Simulation summary

Zn3HgCdSe5(1 0 0) surface [Imm2], film thickness 4.1 Å
functional: PBEsol
surface energy: 0.28 J/m²

PbTe2(0 0 1) surface [Pa-3], film thickness 3.8 Å
functional: r2SCAN+rVV10
surface energy: 0.40 J/m²